crystal  space group  case  method  remark  net magnetization [Bohr magnetons per atom]
intermetallic Ti2Co  -  (001) film, about 10 Å thick ({100} on the underlying cubic axes), with Zr for the outermost Ti  WC  -  0.53
intermetallic Cr2Rh5  -  (001) film, about 10 Å thick ({11-23} on the underlying hexagonal axes), with Ni for the outermost Rh  r²SCAN  doubtful  0.51
Fe4Al3Si  P4/mmm  (110) surface, 4.0 Å film  PBEsol+SOC  -  0.86
intermetallic CrRu5Al4 (110) surface  P4/mmm  8.4 Å film  GAM  doubtful  0.19